Calculated properties

Ir2NiCu2Al5 in Amm2, Cd_{Al} center (next to 6 Al, 6 Cu and 2 Ni), on 1 of 20 sublattice sites; PET-MAD-S 1.6 (machine-learned potential); substitution energy E_sub: 0.86 eV
L12 Fe3Ga, Ir_{Ga} center, on 1 of 8 sublattice sites; DFT-r2SCAN; substitution energy E_sub: 1.04 eV
Ag3Cu2InSn2 in Pm, Au_{Ag} center (next to 2 Ag, 4 Cu, 2 In and 3 Sn), on 1 of 12 sublattice sites; SG4 (remark: doubtful: it includes the strain energy of another functional's geometry); substitution energy E_sub: -0.20 eV
Ti5Se4 in I4/m, Nb_{Ti} center (7-fold site), on 1 of 15 sublattice sites; DFT-HSE06 (remark: doubtful: it includes the strain energy of another functional's geometry); substitution energy E_sub: 0.40 eV
MoMnFeAl in P4mm, Cu_{Mn} center, on 1 of 8 sublattice sites; DFT-HSE06; substitution energy E_sub: -0.50 eV
Sr3HfFe2O9 in P-3m1, Mn substituting for Fe, 1 in 6; DFT-r2SCAN; substitution energy E_sub: -1.67 eV
Ag2SnSTe2 in Cm, Bi substituting for Te, 1 in 12; PBEsol+D3 (remark: doubtful: it includes the strain energy of another functional's geometry); substitution energy E_sub: 0.83 eV
La2PtGe3 in Pmm2, Ba_{La} center (next to 10 Ge and 2 Pt), on 1 of 8 sublattice sites; r²SCAN+SOC (remark: doubtful: it includes the strain energy of another functional's geometry); substitution energy E_sub: 1.01 eV